First-principles data

## tetragonal Cu2EuLiF8 in I422, tetragonal
r2SCAN shifted to the HSE06 gap results
refractive index at 589 nm (across c): 1.55
refractive index at 589 nm (along c): 1.59